Simulation summary

Crystal; Space group; System; Theory; Remark; Result
WMo2S3Se3; P3m1; neutral S-on-Mo antisite (next to 3 S and 3 Se), 36-atom cell; r2SCAN+D3(BJ); doubtful: the moment doesn't fit the electron count, so bands are partly filled on this k-mesh; "total spin moment per cell 0.502 μ_B; highest spin magnetic moment among all atomic sites 0.099 μ_B"
BaMgS2O8; R-3; vanadium replacing S, dopant: V, 16.7%; r2SCAN; -; "total spin moment per cell 1 μ_B; highest spin magnetic moment among all atomic sites 0.678 μ_B"
ZrTaO4; P-1; vanadium replacing Zr, 1-in-6 replacement; r2SCAN; doubtful; total spin moment per cell 0.222 μ_B
LaTa3O9; Pnma; neutral Ta-on-La antisite defect, cell size N_atoms = 52; MS0; doubtful: the moment doesn't fit the electron count, so bands are partly filled on this k-mesh; "total spin moment per cell 1.081 μ_B; highest spin magnetic moment among all atomic sites 0.705 μ_B"
InAl3As3Sb; Pm; neutral As vacancy (next to 4 Al), cell size N_atoms = 32; r2SCAN+D3(BJ); -; "total spin moment per cell 0.999 μ_B; highest spin magnetic moment among all atomic sites 0.134 μ_B"
Y2MnSe4; I4_1/amd; I replacing Se, 1-in-16 replacement; BEEF-vdW; doubtful: the moment doesn't fit the electron count, so bands are partly filled on this k-mesh; "total spin moment per cell 19.15 μ_B; highest spin magnetic moment among all atomic sites 4.283 μ_B"
Ag2WSe4; -; V substituting for W in a sheet, 1 in 4; HSE06; doubtful; total spin moment per cell 1 μ_B
Hg2ZnS3; C2; Cu replacing Hg, 1-in-8 replacement; AM05; -; "total spin moment per cell 0.928 μ_B; highest spin magnetic moment among all atomic sites 0.271 μ_B"
MgBeSi2As4; I-4; neutral Si vacancy (site 2 of 2), cell size N_atoms = 64; r2SCAN; -; "total spin moment per cell 2 μ_B; highest spin magnetic moment among all atomic sites 0.196 μ_B"
CuBC4N4; P-43m; Se substituting for Cu, 1 in 4; vdW-DF2; -; "total spin moment per cell 0.997 μ_B; highest spin magnetic moment among all atomic sites 0.643 μ_B"
K2H2FeOF5; C2/c; Sr substituting for K, 1 in 8; r2SCAN+rVV10; -; "total spin moment per cell 19 μ_B; highest spin magnetic moment among all atomic sites 4.054 μ_B"
Rb2CaZnF6; Fm-3m; O substituting for F, 1 in 24; r2SCAN+D3(BJ); -; "total spin moment per cell 1 μ_B; highest spin magnetic moment among all atomic sites 0.839 μ_B"